Calculated properties

hybrid DFT (HSE06) run on tetragonal Nb₅Te₄ (space group I4/m, no. 87), Ta_Nb center (12-fold site), 1/15 substitution finished: DOS within ~0.4 eV of E_F = 0.476 states/eV per atom
hybrid DFT (HSE06) run on PtNi4 (space group I4/m), neutral Ni vacancy, 30-atom cell, Ni-rich (remark: doubtful: it includes the strain energy of another functional's geometry) finished: formation energy = 0.74 eV
BEEF-vdW run on tetragonal V₂Co₂Au (space group P4/mbm, no. 127), Co_Au (q = 0) center, supercell size: 30 atoms finished: DOS within ~0.4 eV of E_F = 1.026 states/eV per atom, spin polarisation near the Fermi level = 1.37 %, cell spin magnetic moment = 1.02 μB, maximum atom-resolved spin moment = 1.136 μB
mBEEF run on tetragonal MgZr₃ (space group P4/mmm, no. 123) finished: DOS within ~0.4 eV of E_F = 0.972 states/eV per atom
DFT-PBEsol run on (101) tetragonal La₄YSn₃ surface (space group I4/mcm, no. 140), 5.6 Å thick film finished: DOS within ~0.2 eV of E_F = 1.189 states/eV per atom
DFT-PBEsol run on tetragonal Zr₂Sn (space group I4/mmm, no. 139) finished: c13 = 82.92 GPa, c33 = 141.2 GPa, c44 = 73.54 GPa, Voigt-Reuss-Hill Poisson ratio ν_VRH = 0.315
DFT (r2SCAN) run on tetragonal Au₂AgAlTe₄ (space group I-42m), neutral antisite Au on the Te sublattice, simulation box of 32 atoms finished: avg. 1NN radial relaxation around the defect (+ outward, − inward) = 0.032 Å, maximum displacement of a host atom from its unrelaxed position = 0.270 Å
DFT (r2SCAN) run on (010) orthorhombic La₂RuFeSi₄ surface (space group Amm2, no. 38), 4.2 Å thick film finished: vacuum work function = 3.60 eV
WC run on ZrPt4HgAu3 (space group Fmm2) (remark: doubtful: it includes the strain energy of another functional's geometry) finished: ΔH_mix relative to ZrPt₄Au₄ (I4/mmm) and ZrPt₄Hg₄ (I4/mmm) = -14.09 meV atom⁻¹
PBEsol+DMFT run on rhombohedral Mg₂IrCuO₆ (space group R3, no. 146) finished: largest long-lived d-shell local moment in the paramagnetic state = 0.177 μB, max. d-shell μ_inst = 0.885 μB
hybrid DFT (HSE06) run on Ta₂WTiC₄, thin (100)-oriented layer, ≈9 Å thick, Ti → V substitution at the outermost Ti sites finished: calculated E_gap = 0.00 eV
AM05 run on tetragonal BaWO₄, Ag_W center, 1/8 substitution (remark: doubtful: it includes the strain energy of another functional's geometry) finished: ΔE_sub = 13.87 eV
DFT (LDA) run on chalcopyrite CuInTe₂, Zr_In center, 1/10 substitution (remark: doubtful: the moment doesn't fit the electron count, so bands are partly filled on this k-mesh) finished: cell spin magnetic moment = 0.750 μB, maximum atom-resolved spin moment = 0.600 μB
DFT (r2SCAN) run on L12 VRh₃, Mn_Rh center, 1/24 substitution finished: DOS within ~0.4 eV of E_F = 0.707 states/eV per atom, spin polarisation near the Fermi level = -8.17 %, cell spin magnetic moment = 2.036 μB, maximum atom-resolved spin moment = 3.462 μB
DFT-PBEsol run on CaFe2SiP (space group I4mm), (100) surface, 3.9 Å film finished: specific surface energy = 1.98 J m⁻²
DFT (r2SCAN) run on Y3Pd12In (space group P4/mmm), neutral Pd-on-Y antisite (site 1 of 2), 32-atom cell finished: avg. 1NN radial relaxation around the defect (+ outward, − inward) = -0.050 Å, maximum displacement of a host atom from its unrelaxed position = 0.076 Å
TM run on tetragonal Ta₈CdRh₂₃ (space group P4/mmm, no. 123) finished: DOS within ~0.4 eV of E_F = 0.594 states/eV per atom
r2SCAN+D3(BJ)-ATM run on monoclinic Sr₂ZnO₂I₂ (space group C2/m, no. 12), Se_I center, 1/12 substitution finished: cell spin magnetic moment = 1 μB, maximum atom-resolved spin moment = 0.500 μB
r2SCAN+rVV10 run on (10-10) hexagonal LuPdAl surface (space group P-62m, no. 189), 12.4 Å thick film finished: vacuum work function = 3.47 eV
WC run on Mo5RuPtAl (space group Pmm2), Pd substituting for Pt, 1 in 4 finished: DOS within ~0.4 eV of E_F = 0.629 states/eV per atom
DFT (r2SCAN) run on (110) cubic CaMgYZn surface (space group F-43m, no. 216), 10.4 Å thick film finished: specific surface energy = 0.84 J m⁻²
SevenNet-l3i5 (machine-learned potential) run on triclinic Cd₄FeOTeSe₃ (space group P1, no. 1) finished: S-wave velocity of the polycrystalline material = 1.454 km/s, Debye temperature from elastic constants = 164.3 K
BLYP run on rhombohedral CuInGe₂O₆ (space group R3, no. 146), Pb_Cu center, 1/4 substitution finished: DOS within ~0.4 eV of E_F = 0.126 states/eV per atom
PET-MAD-S 1.6 (machine-learned potential) run on orthorhombic WAl₃ (space group Pmm2, no. 25), V_Al (q = 0) center (site 2 of 3), supercell size: 32 atoms, chemical potential limit: W-rich finished: formation energy = 1.79 eV